First-principles data

harmonic transition-state theory on rev-vdW-DF2 gives the reaction SiO* → O* + Si* on Ni-terminated δ-Ni2Si(100) (axes b < a < c) (remark: this method missed its lab check on barriers; the surface itself rearranges) a common logarithm of the rate constant of the back reaction in s⁻¹ per site, at 300 °C and unit coverages of 8.5.
harmonic transition-state theory on RPBE//rev-vdW-DF2 predicts that the reaction Si2H6* → SiH3SiH2* + H* on Mo(110) precovered with 10.7 Si per nm² (1.12 nm² cell) has a common logarithm of the rate constant of the back reaction in s⁻¹ per site, at 300 °C and unit coverages of 2.3 and a reactive sticking coefficient at 300 °C (log10) of -7.4.
harmonic transition-state theory on rev-vdW-DF2 predicts that the reaction AlI3* + CoCl2* → AlClI3* + CoCl* on Al/Co-terminated CoAl(110) (remark: this method missed its lab check on barriers; the program warned about an electronic state; close to its periodic image, so may depend on the cell's size; only an estimate, as no saddle converged) has a common logarithm of the rate constant of the back reaction in s⁻¹ per site, at 300 °C and unit coverages of 12.2.
harmonic transition-state theory on RPBE//rev-vdW-DF2 predicts that the reaction AlH(CH3)2I* + TiI3* → Al(CH3)2I* + TiHI3* on Al-terminated Al3Ti(110) (remark: an adsorbate has partly split; the saddle is only one stage's, and another may be higher; the barrier may be far too high, as the path may not begin at the reactant's lowest pose; DFT didn't follow the whole path) has a common logarithm of the rate constant of the back reaction in s⁻¹ per site, at 300 °C and unit coverages of 7.1.
harmonic transition-state theory on r2SCAN+rVV10//rev-vdW-DF2 predicts that NH3* + Cl* → NH2* + HCl* on Al-terminated θ-CuAl2(001) (remark: the same calculation in rev-vdW-DF2 missed its lab check on barriers) has a common logarithm of the rate constant of the back reaction in s⁻¹ per site, at 300 °C and unit coverages of 5.0.
harmonic transition-state theory on RPBE//rev-vdW-DF2 predicts that Ru(PF3)* → Ru* + PF3* on the Ru(0001) surface has a common logarithm of the rate constant of the back reaction in s⁻¹ per site, at 300 °C and unit coverages of 7.6.
harmonic transition-state theory on optB88-vdW//rev-vdW-DF2 gives the elementary step SiH2F* + * → SiHF* + H* on Rh(211) (remark: the same calculation in rev-vdW-DF2 missed its lab check on barriers) a common logarithm of the rate constant of the back reaction in s⁻¹ per site, at 300 °C and unit coverages of 7.9.
harmonic transition-state theory on optB88-vdW//rev-vdW-DF2 gives the decomposition of H2O* to OH* + H* over silicon-terminated tetragonal MoSi2(112) with preadsorbed oxygen (14.5 atoms/nm²) (A = 1.24 nm²) (remark: the same calculation in rev-vdW-DF2 missed its lab check on clean surfaces' barriers; the surface itself rearranges; the layer rearranges into a lower form than its reference; the layer has a lower arrangement that the search missed; the barrier may be too high, as the path starts above the reactants' lowest state; the layer rearranges into a higher form than its reference, and a lower one may exist; may include a further rebuilding of the surface) a common logarithm of the rate constant of the back reaction in s⁻¹ per site, at 300 °C and unit coverages of -4.5.
harmonic transition-state theory on RPBE//rev-vdW-DF2 predicts that POF3* → PF3* + O* on Ir(111) at a PF3 precoverage of 2.9 nm⁻² (A = 1.03 nm²) has a common logarithm of the rate constant of the back reaction in s⁻¹ per site, at 300 °C and unit coverages of 5.1.
harmonic transition-state theory on RPBE//rev-vdW-DF2 predicts that the reaction CH3N(CH3)CH2C(CH3)O* → CH3CCH2N(CH3)CH3* + O* on Al/Ni-terminated NiAl(110) has a common logarithm of the rate constant of the back reaction in s⁻¹ per site, at 300 °C and unit coverages of 6.9 and a reactive sticking coefficient at 300 °C (log10) of -13.6.
harmonic transition-state theory on r2SCAN+rVV10//rev-vdW-DF2 predicts that the surface step AlH(CH3)2Cl* + TaCl4* → Al(CH3)2Cl* + TaHCl4* on the aluminum-terminated (110) face of Al3Ta (remark: the same calculation in rev-vdW-DF2 missed its lab check on barriers; the barrier may be too low, as DFT didn't follow the whole path; a much lower path may exist) has a common logarithm of the rate constant of the back reaction in s⁻¹ per site, at 300 °C and unit coverages of -0.6.
harmonic transition-state theory on r2SCAN+rVV10//rev-vdW-DF2 gives SiHI2(ads) → SiI2(ads) + H(ads) on NiSi(010) (Ni/Si termination, b < a < c) (remark: the same calculation in rev-vdW-DF2 missed its lab check on barriers; the barrier may be far too high, as the path may not begin at the reactant's lowest pose) a common logarithm of the rate constant of the back reaction in s⁻¹ per site, at 300 °C and unit coverages of 2.5.
harmonic transition-state theory on RPBE//rev-vdW-DF2 gives *SiFI3 → *SiFI2 + *I on C54-TiSi2(111) (Si-terminated) a common logarithm of the rate constant of the back reaction in s⁻¹ per site, at 300 °C and unit coverages of 1.5 and a reactive sticking coefficient at 300 °C (log10) of -10.4.
harmonic transition-state theory on optB88-vdW//rev-vdW-DF2 predicts that the reaction Mo(C6H6)(NH3)* → Mo(C6H6)* + NH3* on Mo/N-terminated β-Mo2N(001) (remark: the same calculation in rev-vdW-DF2 missed its lab check on barriers; the program warned about an electronic state) has a common logarithm of the rate constant of the back reaction in s⁻¹ per site, at 300 °C and unit coverages of 4.7.
harmonic transition-state theory on rev-vdW-DF2 gives CH2NH(ads) → CHNH(ads) + H(ads) on Si-terminated TaSi2(10-12) (remark: this method missed its lab check on barriers) a common logarithm of the rate constant of the back reaction in s⁻¹ per site, at 300 °C and unit coverages of 7.0 and a reactive sticking coefficient at 300 °C (log10) of 0.0.
harmonic transition-state theory on rev-vdW-DF2 predicts that W(CH2)(CH3)* → W(CH3)* + CH2* on Si-terminated tetragonal WSi2(112) (remark: this method missed its lab check on barriers; the surface itself rearranges) has a common logarithm of the rate constant of the back reaction in s⁻¹ per site, at 300 °C and unit coverages of 3.9.
harmonic transition-state theory on RPBE//rev-vdW-DF2 predicts that the elementary step SiCl3F* → SiCl2F* + Cl* at the Co/Si-terminated (100) surface of CoSi (remark: DFT didn't follow the whole path) has a common logarithm of the rate constant of the back reaction in s⁻¹ per site, at 300 °C and unit coverages of -1.0 and a reactive sticking coefficient at 300 °C (log10) of -11.9.
harmonic transition-state theory on r2SCAN+rVV10//rev-vdW-DF2 predicts that the reaction ScCp2Cl* + H* → ScCpCl* + CpH* on Sc/Si-terminated ScSi(010) (axes c < a < b) (remark: the same calculation in rev-vdW-DF2 missed its lab check on barriers; the program warned about an electronic state; the saddle is only one stage's, and another may be higher; DFT didn't follow the whole path) has a common logarithm of the rate constant of the back reaction in s⁻¹ per site, at 300 °C and unit coverages of 9.0.
harmonic transition-state theory on r2SCAN+rVV10//rev-vdW-DF2 predicts that CNH2* → NH2* + C* on Si-terminated CoSi2(111) (remark: the same calculation in rev-vdW-DF2 missed its lab check on barriers; the surface itself rearranges) has a common logarithm of the rate constant of the back reaction in s⁻¹ per site, at 300 °C and unit coverages of 1.0.
harmonic transition-state theory on r2SCAN+rVV10//rev-vdW-DF2 predicts that SiH3OC(CH3)(CHC(CH3)(O))* → acac* + SiH3* on the Si-terminated NiSi2(111) surface (acac: acetylacetonate) (remark: the same calculation in rev-vdW-DF2 missed its lab check on barriers) has a common logarithm of the rate constant of the back reaction in s⁻¹ per site, at 300 °C and unit coverages of 2.2 and a reactive sticking coefficient at 300 °C (log10) of 0.0.
harmonic transition-state theory on optB88-vdW//rev-vdW-DF2 gives the decomposition of surface-bound RuH(PF3) to surface-bound RuH and PF3 on aluminum-terminated RuAl(100) (remark: the same calculation in rev-vdW-DF2 missed its lab check on barriers; an adsorbate has partly split) a common logarithm of the rate constant of the back reaction in s⁻¹ per site, at 300 °C and unit coverages of -0.7.
harmonic transition-state theory on RPBE//rev-vdW-DF2 gives the reaction SiCl3CH3* → CH3* + SiCl3* on Ni(111) (remark: the path may rise further; only an estimate, as no saddle converged; further bonds break past the saddle) a common logarithm of the rate constant of the back reaction in s⁻¹ per site, at 300 °C and unit coverages of 5.7 and a reactive sticking coefficient at 300 °C (log10) of -14.9.
harmonic transition-state theory on r2SCAN+rVV10//rev-vdW-DF2 predicts that decomposition of adsorbed CH2C(O)CHCC to adsorbed CCCHCO and adsorbed CH2 on the Co(0001) surface (remark: the same calculation in rev-vdW-DF2 missed its lab check on barriers; its magnetic state may differ from rev-vdW-DF2's) has a common logarithm of the rate constant of the back reaction in s⁻¹ per site, at 300 °C and unit coverages of 12.1.
harmonic transition-state theory on rev-vdW-DF2 gives the reaction Si3H8* → SiH3SiHSiH3* + H* on Si-terminated MnP-type RhSi(011) (axes b < a < c) (remark: this method missed its lab check on barriers; an adsorbate has partly split; it probably has a faster way to split) a common logarithm of the rate constant of the back reaction in s⁻¹ per site, at 300 °C and unit coverages of -2.0.